We ran PBEsol on r²SCAN+rVV10 geometries on a substrate-free HfO2 film with a thickness of 3 cation layers, cut parallel to the (010) plane of the polar Pca21 crystal (polar axis along c, clean surfaces) (remark: not checked against measurements; it may have no barrier to the lower form; only metastable) and found that its absolute difference in E_vac between the top and bottom surfaces is 0.22 eV.

We ran r²SCAN+rVV10 on a freestanding ZrO2 membrane with (110) faces and 8 cation layers, derived from the cubic Fm-3m polymorph (after adsorption of 3 H2O per 36 Å² on each of the two surfaces) (remark: not checked against measurements; the film left that phase as it relaxed, and what it became depends on the search; some molecules are loosely bound and turn easily; sensitive to the arrangement of H) and found that its absolute difference in E_vac between the top and bottom surfaces is 1.25 eV.